Computed values

Ni6IrCu (Cmmm) | DFT-r2SCAN | compression modulus 221 GPa